Computed values

Crystal, Space group, System, Theory, Remark, Surface energy [J/m²]
TbTeF, P213, (1 1 1)-oriented surface, DFT-r2SCAN, -, 0.6
TiPdPb, F-43m, (3 3 1)-oriented surface, DFT-r2SCAN, may be polar, 1.4
MoTc2Si, P42/mmc, (1 0 1)-oriented surface, DFT-r2SCAN, -, 2.3
Zn2SnP2Te, I-4m2, (1 0 1)-oriented surface, DFT-r2SCAN, -, 0.7